First-principles data

NbIr3 (110) [Pm-3m] on a FeCo (110) [Pm-3m] substrate by r2SCAN+rVV10 -> interface separation energy 5.37 J/m^2, smallest cross-interface atomic separation 2.46 Å, Φ(NbIr3) − Φ(FeCo) -0.438 eV
YSi2 (11-20) [P6/mmm] on a Ca3BiN (100) [Pm-3m] substrate, fit 3 by r2SCAN+rVV10 (remark: this method failed a lab check: work of separation) -> interface separation energy 1.26 J/m^2
Nb3Sn (111) [Pm-3n] on a Nb3Ge (111) [Pm-3n] substrate, fit 2 by r2SCAN+rVV10 -> interface separation energy 4.91 J/m^2, smallest cross-interface atomic separation 2.60 Å, Φ(Nb3Sn) − Φ(Nb3Ge) -0.258 eV
R3m MoS2(0001) on Pm-3m K3OI(100) by r2SCAN+rVV10 -> interface separation energy 0.490 J/m^2, smallest cross-interface atomic separation 3.21 Å, interface dipole (ID) 2.05 eV
Cr(110) on In2O3(01−12) (corundum structure) by r2SCAN+rVV10 (remark: this method failed a lab check: a work of adhesion's change between two substrates) -> work of interfacial separation per unit area 3.04 J/m^2, work of adhesion (lesser of the work of separation and twice the metal surface energy) 3.04 J/m^2, contact angle 91.7 °
Al (111) [Fm-3m] on an In6WO12 (0001) [R-3] substrate by r2SCAN+rVV10 (remark: this method failed a lab check: work of separation) -> interface separation energy 1.42 J/m^2
P41212 Ti5Si4(001) on Pm-3m SrTl(110), fit 3 by r2SCAN+rVV10 -> interface separation energy 1.72 J/m^2, smallest cross-interface atomic separation 2.63 Å, Φ(Ti5Si4) − Φ(SrTl) 1.18 eV
AgLaOS (001) [P4/nmm] on a Sc2Si2O7 (110) [C2/m] substrate by r2SCAN+rVV10 -> interface separation energy 0.684 J/m^2, smallest cross-interface atomic separation 2.19 Å, interface dipole (ID) -0.416 eV
ZrSiS (001) [P4/nmm] on an InSiTe3 (0001) [P-31m] substrate by r2SCAN+rVV10 (remark: this method failed a lab check: work of separation) -> interface separation energy 0.324 J/m^2
BL CuBiP2Se6 (SG #148) by r2SCAN+rVV10 (remark: this method failed a lab check: work of separation) -> separation work 0.265 J/m^2
MgGeP2 (001) [I-42d] on a SrTiO3 (110) [Pm-3m] substrate, fit 4 by r2SCAN+rVV10 -> interface separation energy 1.13 J/m^2, smallest cross-interface atomic separation 1.72 Å, interface dipole (ID) 1.12 eV
RbHoO2 (10-14) [R-3m] on a SrGd2O4 (101) [Pnma] substrate, fit 2 by r2SCAN+rVV10 -> interface separation energy 1.35 J/m^2, smallest cross-interface atomic separation 2.25 Å, interface dipole (ID) -0.760 eV
I4/mmm Ba3In2O6(001) on Fm-3m CaSe(100) by r2SCAN+rVV10 -> interface separation energy 1.28 J/m^2, smallest cross-interface atomic separation 2.39 Å, interface dipole (ID) -1.94 eV
LaMg3 (100) [Fm-3m] on a BN (0001) [P63/mmc] substrate, fit 2 by r2SCAN+rVV10 (remark: this method failed a lab check: work of separation) -> interface separation energy 0.307 J/m^2
ZnTe (111)A [F-43m] on a Sb2Te3 (0001) [R-3m] substrate, fit 2 by r2SCAN+rVV10 -> interface separation energy 0.368 J/m^2, smallest cross-interface atomic separation 2.95 Å, interface dipole (ID) 0.343 eV
Fm-3m Rh(100) on C2/c BiVO4(010) by r2SCAN+rVV10 (remark: this method failed a lab check: work of separation) -> interface separation energy 1.59 J/m^2
Re (0001) [P63/mmc] on a SrN2O6 (111) [Pa-3] substrate by r2SCAN+rVV10 (remark: this method failed a lab check: work of separation) -> interface separation energy 2.15 J/m^2
DyH2 (111) [Fm-3m] on a Ti2N (210) [P42/mnm] substrate by r2SCAN+rVV10 -> interface separation energy 2.03 J/m^2, smallest cross-interface atomic separation 1.94 Å, Φ(DyH2) − Φ(Ti2N) -1.02 eV
Si3N4 (10-10) [P31c] on a KErS2 (10-14) [R-3m] substrate by r2SCAN+rVV10 -> interface separation energy 1.13 J/m^2, smallest cross-interface atomic separation 2.11 Å, interface dipole (ID) 0.855 eV
Ta4AlC3 (0001) [P63/mmc] on a Bi2GeO5 (100) [Cmc21] substrate by r2SCAN+rVV10 (remark: this method failed a lab check: work of separation) -> interface separation energy 4.24 J/m^2
TaB2 (0001) [P6/mmm] on a VFeSb (110) [F-43m] substrate by r2SCAN+rVV10 (remark: this method failed a lab check: work of separation) -> interface separation energy 4.37 J/m^2
RhTe (10-11) [P63/mmc] on a ZnCl2 (010) [Pna21] substrate by r2SCAN+rVV10 (remark: this method failed a lab check: work of separation) -> interface separation energy 0.869 J/m^2
Ag(001) on CaF2(111) (fluorite structure) by r2SCAN+rVV10 (remark: this method failed a lab check: a work of adhesion's change between two substrates) -> work of interfacial separation per unit area 0.410 J/m^2, work of adhesion (lesser of the work of separation and twice the metal surface energy) 0.406 J/m^2, contact angle 133 °
ThOS (001) [P4/nmm] on an AlAs (100) [F-43m] substrate by r2SCAN+rVV10 -> interface separation energy 1.24 J/m^2, smallest cross-interface atomic separation 2.46 Å, interface dipole (ID) -0.679 eV
TiSe2 (0001) [P-3m1] on a Ta6S (10-1) [C2/c] substrate by r2SCAN+rVV10 -> interface separation energy 1.79 J/m^2, smallest cross-interface atomic separation 2.51 Å, Φ(TiSe2) − Φ(Ta6S) 1.55 eV
2L-CrO2F2 by r2SCAN+rVV10 -> separation work 0.255 J/m^2, shear-mode force constant per unit area 39.9 GPa/nm, interlayer gap measured between outermost atom centers 1.21 Å
Cu2WS4 (001) [I-42m] on a Ta3N5 (110) [Cmcm] substrate by r2SCAN+rVV10 -> interface separation energy 0.425 J/m^2, smallest cross-interface atomic separation 2.83 Å, interface dipole (ID) -0.552 eV
P42/mnm SnO2(100) on P31c Si3N4(10-10) by r2SCAN+rVV10 -> interface separation energy 4.53 J/m^2, smallest cross-interface atomic separation 1.60 Å, interface dipole (ID) -0.952 eV
Cmcm V2B3(010) on P63/mmc Ta2AlC(0001), fit 2 by r2SCAN+rVV10 -> interface separation energy 5.20 J/m^2, smallest cross-interface atomic separation 2.53 Å, Φ(V2B3) − Φ(Ta2AlC) -1.12 eV
As2Te3 (100) [C2/m] on a Sr3Ti2O7 (001) [I4/mmm] substrate by r2SCAN+rVV10 -> interface separation energy 0.254 J/m^2, smallest cross-interface atomic separation 2.90 Å, interface dipole (ID) 0.560 eV
Cu2ZnSnS4 (100) [I-4] on a KTaO3 (100) [Pm-3m] substrate by r2SCAN+rVV10 -> interface separation energy 0.512 J/m^2, smallest cross-interface atomic separation 1.66 Å, interface dipole (ID) 2.73 eV
CuTe (001) [Pmmn] on a Ni3Se2 (01-12) [R32] substrate by r2SCAN+rVV10 -> interface separation energy 0.240 J/m^2, smallest cross-interface atomic separation 3.49 Å, Φ(CuTe) − Φ(Ni3Se2) -0.234 eV